a-SiO2 slab with 4.1 surface OH per nm², H2O adsorbed on a full inhibitor layer of ethanol (bound by EtOH + OH* → C2H5O* + H2O; 3.4 per nm²), 1.45 nm² cell / ωB97M-V//r2SCAN+rVV10 (remark: r2SCAN+rVV10 missed its lab check on layers' densities and losses; one patch of a glass that a learned potential made; the slab has a lower form) / molecular E_ads, negative for exothermic adsorption -0.55 eV
a-Al2O3 slab with 7.2 surface OH per nm², reaction O-H* + AsH3 → O-AsH2* + H2, 1.11 nm² cell / r2SCAN+rVV10 (remark: not checked against measurements; a product has no bond to the surface, and might desorb; includes a surface proton's move; one patch of a glass that a learned potential made; the slab has a lower form) / reaction energy with the products still adsorbed, referenced to the separated reactants 0.42 eV / reaction energy from the separated reactants to the separated products 0.54 eV / overall energy change from isolated reactants to isolated products (with annealing of the surface) 0.22 eV / desorption energy of the gaseous by-product 0.12 eV
MoO2Br2(ads) → MoOBr2(ads) + O(ads) on Mo(110) at a NH precoverage of 10.7 nm⁻², 1.12 nm² cell / r2SCAN+rVV10//rev-vdW-DF2 (remark: the same calculation in rev-vdW-DF2 missed its lab check on clean surfaces' barriers; the layer rearranges into a higher form than its reference, and a lower one may exist; no saddle, and the path may rise further) / ΔE_max of the proposed path vs. adsorbed reactant 0.38 eV / barrier along the proposed path, relative to the gas-phase reactant -2.89 eV
homogeneous gas reaction in which ReF6 and Si2H6 swap ligands to yield ReHF5 and SiH3SiH2F / transition-state theory with Eckart tunneling on ωB97M-V//ωB97X-D3(BJ) (remark: not checked against measurements; strong spin-orbit coupling is left out) / log₁₀[k_∞(100 °C)/(cm³ molec⁻¹ s⁻¹)] -25.0 / log₁₀[k_∞(200 °C)/(cm³ molec⁻¹ s⁻¹)] -22.7 / log₁₀[k_∞(300 °C)/(cm³ molec⁻¹ s⁻¹)] -21.2 / log₁₀[k_∞(400 °C)/(cm³ molec⁻¹ s⁻¹)] -20.1
underdense amorphous InGaZnO4 of density 5.24 g/cm³, O atom (bonded to 2 In and 2 Zn; 3.51 Å from the defect) at interstitial H (charge -1; as a hydroxyl; nearest metals In at 2.6 Å, Zn at 2.6 Å, Ga at 3.0 Å, Ga at 3.0 Å and Ga at 3.1 Å) / r2SCAN (remark: not checked against measurements; a learned potential made the glass; metals trap two of the electrons, and in HSE06 such forms are almost never as stable as charge +1; without the cell's charged background, about 0.2 eV higher per unit of positive charge; with the core hole its sign may differ) / initial-state oxygen 1s core-electron binding energy minus its mean value in the film without defects -0.04 eV / initial-state contribution to the O 1s binding energy shift, referenced to the same atom with no defect present 0.27 eV
amorphous HfO2 surface with OH at an areal density of 6.7 nm⁻², C atom (bonded to H, O and 2 C) of intact adsorbed iPrOH, coverage 0.84 per nm² / r2SCAN on r2SCAN+rVV10 geometries (remark: one small patch, and a learned potential made the glass) / net Bader charge of the carbon atom in the ground state 0.47 e / Bader charge of C with the core hole (hole charge included) -0.61 e / change in adsorbate Bader electron population from the ground state to the core-hole state (overestimates electron transfer) 0.13
initially bare InP(110), after adsorbing 8.2 HBr per nm², reaction HBr(g) → HBr(surface, split or whole), 1.47 nm² cell / (RPA+rSE)@PBEsol//r2SCAN+rVV10 (remark: r2SCAN+rVV10 missed its lab check on metals; a rebuilt layer, which a real surface needn't reach) / avg. reaction energy, zero to current coverage -1.36 eV
pyridine adsorbed on β-Si3N4(0001) with 6.0 F and 6.0 NH per nm², coverage 0.67 per nm², intact / rev-vdW-DF2//r2SCAN+rVV10 (remark: not checked against measurements) / adsorption energy, negative when adsorption is favourable -0.43 eV